Calculated properties

formula & case & method & remark & direct MPE electron capture cross section at 300 K (initial charge +1) [cm²] \\
\hline
theta-Al2O3 & H_i, N↑ − N↓ equivalent to 0 μB at q = +1 and 1 μB at q = 0 & HISS + one-dimensional multiphonon theory with HSE06 coupling & one charge is never the lowest (negative U); the carrier changes its orbital on the way; from an extrapolated curve; other routes probably dominate; such values missed their lab check badly, and real capture can be far faster & 3.9e-15 \\